- bare Ru(0001), C atom (bonded to 3 H and C; C-C 1.50 Å; one of 2 alike) of intact adsorbed (3-aminopropyl)triethoxysilane, coverage 0.63 per nm²: r2SCAN ΔSCF on r2SCAN+rVV10 geometries (remark: not checked against measurements) core-level C 1s binding-energy shift (relative to C bonded to 3 H and C in gaseous APTES, after adding the adsorbate-free surface's work function) -0.18 eV, initial-state part of the C 1s shift (relative to C bonded to 3 H and C in gaseous APTES, after adding the adsorbate-free surface's work function) 1.81 eV, final-state (screening) part of the C 1s shift (relative to C bonded to 3 H and C in gaseous APTES, after adding the adsorbate-free surface's work function) -1.99 eV
- bare Ti(0001) surface, C atom (in C4H10NSi; bonded to 2 H and Si, and to 2 Ti of the surface) of reacted SiMe2(NMe2)2 (split into C4H10NSi (on Ti), 2 × H (on Ti) and C2H6N (on Ti)), coverage 0.84 per nm²: PBEsol ΔSCF on r2SCAN+rVV10 geometries (remark: not checked against measurements; other products may be lower) vacuum-referenced C 1s binding-energy shift (work function of the adsorbate-free surface added) vs. gas-phase SiMe2(NMe2)2 (C bonded to 3 H and Si) -1.28 eV
- bare Rh(111) surface, C atom (bonded to H and 2 C, and to Rh of the surface; one of 5 alike) of intact adsorbed aniline, coverage 1.01 per nm²: RPBE ΔSCF on r2SCAN+rVV10 geometries (remark: not checked against measurements) core-level C 1s binding-energy shift (relative to C bonded to H and 2 C in gaseous aniline, a mean over 5 such atoms, after adding the adsorbate-free surface's work function) -0.50 eV
- clean NiSi(010) (Pnma setting, b the shortest axis), C atom (bonded to 3 H and C; one of 4 alike) of intact adsorbed Zr(NEtMe)4, coverage 0.44 per nm²: RPBE ΔSCF on r2SCAN+rVV10 geometries (remark: not checked against measurements; the thin slab distorts; the surface is metastable, as it has a lower form; partly dissociated, with a bond stretched by over 18%) core-level C 1s binding-energy shift (relative to C bonded to 3 H and C in gaseous Zr(NEtMe)4, after adding the adsorbate-free surface's work function) -0.86 eV
- clean TiN(100), C atom (bonded to H, 2 C and Ru; one of 4 alike) of intact adsorbed tricarbonyl(1,3-cyclohexadiene)ruthenium, coverage 0.86 per nm²: r2SCAN ΔSCF on r2SCAN+rVV10 geometries (remark: not checked against measurements; the hole is probably overscreened in this small cell; a charge-transfer final state, so the main line may lie higher) core-level C 1s binding-energy shift (relative to C bonded to H, 2 C and Ru in gaseous Ru(chd)(CO)3, a mean over 4 such atoms, after adding the adsorbate-free surface's work function) -3.09 eV, final-state (screening) part of the C 1s shift (relative to C bonded to H, 2 C and Ru in gaseous Ru(chd)(CO)3, a mean over 4 such atoms, after adding the adsorbate-free surface's work function) -2.11 eV
- hydroxylated α-Al2O3(0001) surface with 15.3 bridging OH groups per nm², C atom (in a molecule with no bond to the surface; bonded to 4 C) of intact adsorbed dicobalt hexacarbonyl tert-butylacetylene, coverage 0.73 per nm²: r2SCAN ΔSCF on r2SCAN+rVV10 geometries (remark: not checked against measurements) core-level C 1s binding-energy shift (relative to C bonded to 4 C in gaseous CCTBA) -0.87 eV, initial-state part of the C 1s shift (relative to C bonded to 4 C in gaseous CCTBA) -0.22 eV, final-state (screening) part of the C 1s shift (relative to C bonded to 4 C in gaseous CCTBA) -0.65 eV
- chlorine-terminated (101) surface of α-cristobalite SiO2 with 4.9 Cl atoms/nm², C atom (in CH3; bonded to 3 H, and to Si of the surface) of reacted AlMe3 (split into C2H6AlCl (with Cl from the slab, with no bond to the surface) and CH3 (on Si)), coverage 0.61 per nm²: PBEsol ΔSCF on r2SCAN+rVV10 geometries (remark: not checked against measurements; other products may be lower) C 1s photoelectron binding-energy shift ΔEb, taking C bonded to 3 H and Al in gaseous (CH3)3Al as zero 0.13 eV
- bare Si(100), with buckled dimers (p(2×2)), C atom (bonded to H and 2 C; one of 3 alike) of intact adsorbed pyridine, coverage 0.85 per nm²: r2SCAN ΔSCF on r2SCAN+rVV10 geometries (remark: not checked against measurements; less sure, as electrons probably drifted into a level that the hole pulls down) ΔEB(C 1s) vs. C bonded to H and 2 C in pyridine gas, averaged over 3 such atoms -0.31 eV, final-state (screening) part of the C 1s shift (relative to C bonded to H and 2 C in gaseous pyridine, a mean over 3 such atoms) -2.16 eV
- bare Ta(110) surface, C atom (in C2H4; bonded to 3 H and C) of reacted GaEt3 (split into C2H5Ga (on Ta), C2H5 (on Ta), C2H4 (on Ta) and H (on Ta)), coverage 0.81 per nm²: PBEsol ΔSCF on r2SCAN+rVV10 geometries (remark: not checked against measurements; other products may be lower) C 1s CLS (reference: C bonded to 3 H and C in gas-phase Et3Ga, work function φ of the adsorbate-free surface added) -0.44 eV
- fluorinated monoclinic HfO2(001), with 7.6 bridging F per nm², C atom (bonded to 3 H and Si; one of 3 alike) of intact adsorbed SiMe3(NMe2), coverage 0.95 per nm²: PBEsol ΔSCF on r2SCAN+rVV10 geometries (remark: not checked against measurements; one of several forms of this termination; the surface is metastable, as it has a lower form) XPS chemical shift of C 1s with respect to C bonded to 3 H and one Si in gaseous (dimethylamino)trimethylsilane -0.09 eV
- 4H-SiC, V_{C}–Ga_{Si} complex, 4H polytype, charge +1, on the C site with 4 Si at 1.89 Å and the Si site with 4 C at 1.89 to 1.90 Å, atom: C with 3 Si at 1.85 to 1.88 Å and 1 Ga at 1.97 Å, 2.0 Å from the defect: PBEsol ΔSCF on r2SCAN geometries (remark: such values missed their lab check) C 1s BE shift referenced to the same crystallographic site in the pristine host 0.02 eV, C 1s core-level binding energy shift relative to the average over C sites in the perfect crystal 0.05 eV
- a-Si2N2O with 1.7 NH2/nm², 3.4 OH/nm² and 3.4 NH/nm², C atom (bonded to H, O and C, and to N of the surface) of intact adsorbed MeCHO, coverage 0.85 per nm²: r2SCAN ΔSCF on r2SCAN+rVV10 geometries (remark: not checked against measurements; one small patch, and a learned potential made the glass; the surface is metastable, as it has a lower form; at best metastable, as a reacted form is lower) core-level C 1s binding-energy shift (relative to C bonded to H, O and C in gaseous MeCHO) -1.36 eV, initial-state part of the C 1s shift (relative to C bonded to H, O and C in gaseous MeCHO) 0.39 eV, final-state (screening) part of the C 1s shift (relative to C bonded to H, O and C in gaseous MeCHO) -1.75 eV
- amorphous InGaZnO4 with 6.9 OH per nm², C atom (in a molecule with no bond to the surface; bonded to H, 2 C and Ru; one of 8 alike) of intact adsorbed Ru(EtCp)2, coverage 0.86 per nm²: r2SCAN ΔSCF on r2SCAN+rVV10 geometries (remark: not checked against measurements; one small patch, and a learned potential made the glass; the surface is metastable, as it has a lower form) core-level C 1s binding-energy shift (relative to C bonded to H, 2 C and Ru in gaseous Ru(EtCp)2, a mean over 8 such atoms) -0.57 eV, initial-state part of the C 1s shift (relative to C bonded to H, 2 C and Ru in gaseous Ru(EtCp)2, a mean over 8 such atoms) 0.40 eV, final-state (screening) part of the C 1s shift (relative to C bonded to H, 2 C and Ru in gaseous Ru(EtCp)2, a mean over 8 such atoms) -0.97 eV
- pristine bixbyite-type In2O3(111), C atom (bonded to 3 H and Si; C-Si 1.88 Å; one of 2 alike) of intact adsorbed SiMe3(NMe2), coverage 0.56 per nm²: HSE06 ΔSCF on r2SCAN+rVV10 geometries (remark: not checked against measurements) XPS chemical shift of C 1s with respect to C bonded to 3 H and one Si in gaseous (dimethylamino)trimethylsilane 0.20 eV
- Mo(110)-(2×1) with 0.5 ML of O in threefold hollow sites, C atom (bonded to 2 H, N and C; one of 4 alike) of intact adsorbed Hf(NEtMe)4, coverage 0.55 per nm²: r2SCAN ΔSCF on r2SCAN+rVV10 geometries (remark: not checked against measurements; at best metastable, as a reacted form is lower) core-level C 1s binding-energy shift (relative to C bonded to 2 H, N and C in gaseous Hf(NEtMe)4, after adding the adsorbate-free surface's work function) -0.88 eV, initial-state part of the C 1s shift (relative to C bonded to 2 H, N and C in gaseous Hf(NEtMe)4, after adding the adsorbate-free surface's work function) 1.00 eV, final-state (screening) part of the C 1s shift (relative to C bonded to 2 H, N and C in gaseous Hf(NEtMe)4, after adding the adsorbate-free surface's work function) -1.88 eV
- hydroxylated wurtzite ZnO(0001) (5.6 bridging OH/nm²), C atom (bonded to H and 2 C; one of 4 alike) of intact adsorbed HfCp(NMe2)3, coverage 0.92 per nm²: r2SCAN ΔSCF on r2SCAN+rVV10 geometries (remark: not checked against measurements; the slab has an unscreened polarization field; partly dissociated, with a bond stretched by over 18%; a bond of the surface opens) C 1s binding energy shift relative to C bonded to H, 2 C and Hf in gas-phase HfCp(NMe2)3 -3.70 eV, initial-state part of the C 1s shift (relative to C bonded to H, 2 C and Hf in gaseous HfCp(NMe2)3) -2.62 eV, C 1s CLS, final-state (screening) term, relative to C bonded to H, 2 C and Hf in gaseous HfCp(NMe2)3 -1.08 eV
- amorphous Si3N4 with 4.3 NH2 and 4.3 NH per nm², C atom (in a molecule with no bond to the surface; bonded to 3 H and Si; one of 3 alike) of intact adsorbed SiMe3(NMe2), coverage 0.86 per nm²: HSE06 ΔSCF on r2SCAN+rVV10 geometries (remark: not checked against measurements; one small patch, and a learned potential made the glass; the surface is metastable, as it has a lower form) XPS chemical shift of C 1s with respect to C bonded to 3 H and one Si in gaseous (dimethylamino)trimethylsilane -0.75 eV
- bare W(110) surface, C atom (bonded to 3 H and C) of intact adsorbed Si(nPr)Cl3, coverage 0.88 per nm²: RPBE ΔSCF on r2SCAN+rVV10 geometries (remark: not checked against measurements; at best metastable, as a reacted form is lower) core-level C 1s binding-energy shift (relative to C bonded to 3 H and C in gaseous Si(nPr)Cl3, after adding the adsorbate-free surface's work function) -1.26 eV
- OH-terminated m-ZrO2(-111) (4.5 bridging OH nm⁻²), C atom (bonded to 3 H and N; one of 4 alike) of intact adsorbed Hf(NEtMe)4, coverage 0.75 per nm²: r2SCAN ΔSCF on r2SCAN+rVV10 geometries (remark: not checked against measurements; at best metastable, as a reacted form is lower; a bond of the surface opens) core-level shift of C 1s, referenced to C bonded to 3 H and N in isolated Hf(NEtMe)4, mean of 4 such atoms -1.21 eV, ΔBE_initial(C 1s) vs. C bonded to 3 H and N in gas-phase Hf(NEtMe)4, 4-atom mean -0.09 eV, ΔBE_final(C 1s) vs. gas-phase TEMAHf, C with 3 H and N neighbours, mean over 4 such atoms -1.12 eV
- dimerized Ge(100) (2×1) fully covered by OH/H pairs, one per dimer, with the OH groups in line along one side of the row, C atom (in C4H12NSi; bonded to 2 H, N and C; one of 2 alike) of the adsorbed product of the step O-H* + SiH2(NEt2)2 → O-SiH2(NEt2)* + HNEt2, coverage 0.78 per nm²: r2SCAN ΔSCF on r2SCAN+rVV10 geometries (remark: not checked against measurements; the product may have lower forms) C 1s core-level shift (CLS) vs. gas-phase BDEAS C bonded to 2 H, N and C -0.66 eV, initial-state part of the C 1s shift (relative to C bonded to 2 H, N and C in gaseous SiH2(NEt2)2) 0.48 eV, final-state (screening) part of the C 1s shift (relative to C bonded to 2 H, N and C in gaseous SiH2(NEt2)2) -1.14 eV
- hydroxylated SnO2(110) surface of rutile carrying 4.7 terminal plus 4.7 bridging OH per nm², C atom (in C2H6In; bonded to 3 H and In; one of 2 alike) of the adsorbed product of the step O-H* + InMe3 → O-InMe2* + CH4, coverage 0.78 per nm²: HSE06 ΔSCF on r2SCAN+rVV10 geometries (remark: not checked against measurements; the product may have lower forms) ΔEB(C 1s) relative to gas-phase TMIn (C bound to 3 H and In) -0.55 eV
- bare θ-TaN(0001), ending in Ta, C atom (in C2H3O; bonded to O and C, and to 3 Ta of the surface) of reacted acetic acid (split into C2H3O (on Ta), O (on Ta) and H (on Ta)), coverage 1.12 per nm²: RPBE ΔSCF on r2SCAN+rVV10 geometries (remark: not checked against measurements; the surface is metastable, as it has a lower form; other products may be lower) C 1s binding energy shift with respect to C bound to 2 O and another C in gaseous AcOH (adsorbate-free surface's work function added) -5.08 eV
- AlN(0001) with 75% F coverage relative to the top-layer Al sites, C atom (bonded to 3 H and N; C-N 1.51 Å) of intact adsorbed SiMe3(NMe2), coverage 1.00 per nm²: HSE06 ΔSCF on r2SCAN+rVV10 geometries (remark: not checked against measurements; the slab has an unscreened polarization field; a bond of the surface opens) XPS chemical shift of C 1s with respect to C bonded to 3 H and one N in gaseous (dimethylamino)trimethylsilane 0.46 eV
- bare Cu(111) surface, C atom (bonded to 3 H and Si; one of 2 alike) of intact adsorbed SiMe2(OMe)2, coverage 1.14 per nm²: RPBE ΔSCF on r2SCAN+rVV10 geometries (remark: not checked against measurements; the hole is probably overscreened in this small cell) core-level C 1s binding-energy shift (relative to C bonded to 3 H and Si in gaseous SiMe2(OMe)2, after adding the adsorbate-free surface's work function) -0.41 eV